Calculated properties

r2SCAN predicts that SnO2 (P42/mnm) heavily doped with Mn to 1.1×10²¹ cm⁻³ (4.17% substitution of Sn) (periodic array of neutral dopants, at the undoped r2SCAN lattice, site symmetry mmm) (remark: not checked against measurements) has a mean NN distance d_NN of Mn of 1.946 Å, a smallest interatomic separation between Mn and its nearest neighbors (NN) of 1.941 Å, a longest bond distance from Mn to its first coordination shell of 1.955 Å, a Mn off-center displacement of 0.00 Å, a total magnetization per dopant atom of 3 Bohr magnetons and an average nearest-neighbor distance of the replaced atom in the undoped crystal of 2.064 Å.
r2SCAN predicts that Si-site-doped SiGe (F-43m) with 3.7×10²⁰ Mn atoms per cm³ (1.56% of that sublattice) (ordered alloy host, periodically repeated neutral impurities of -43m point symmetry, r2SCAN lattice of the dopant-free host) (remark: not checked against measurements) has a mean NN distance d_NN of Mn of 2.451 Å, a Mn off-center displacement of 0.00 Å, a total magnetization per dopant atom of 3.02 Bohr magnetons and an average nearest-neighbor distance of the replaced atom in the undoped crystal of 2.402 Å.